Simulation summary

Crystal; Space group; Method; Remark; Result
Ba₂CuZn₂P₃; P6₃/mmc; r2SCAN meta-GGA; may be too low, without LO-TO splitting; max. phonon frequency 302 cm-1
Sr₃Fe₂O₇; I4/mmm; r2SCAN+U; may be too low, without LO-TO splitting; max. phonon frequency 570 cm-1
K2Se3; Cmc21; r2SCAN+rVV10; -; "max. phonon frequency 252 cm-1; highest zone-centre LO frequency 252 cm-1; ⟨ω_ph⟩ 116 cm-1; Θ_D from the first moment of the phonon DOS 222 K; largest phonon DOS gap 51 cm-1; zero-point energy 21.6 meV/atom"
BaH₂TeO₂F₄; Pmn2₁; r2SCAN meta-GGA; -; "max. phonon frequency 3545 cm-1; ⟨ω_ph⟩ 542 cm-1; Θ_D from the first moment of the phonon DOS 1039 K; largest phonon DOS gap 2315 cm-1; zero-point energy 100.7 meV/atom; constant-volume specific heat (Cv, 298 K) 0.490 J/(g K)"